Reacted Ta(NMe2)5 (split into C8H24N4Ta (on Rh) and C2H6N (on Rh)) on pristine Rh(111) (coverage 1.01 per nm²) was studied in r2SCAN on r2SCAN+rVV10 geometries (remark: other products may be lower), where its Φ (with adsorbate) equals 3.16 eV.
Intact adsorbed hexafluoroacetylacetone (enol) on (111) surface of TiN with a full oxygen overlayer where the next nitrogen layer would lie and hydrogen on every third oxygen atom (coverage 1.08 per nm²) was studied in r2SCAN on r2SCAN+rVV10 geometries (remark: an idealized termination; a bond of the surface opens), where its Φ (with adsorbate) equals 5.06 eV.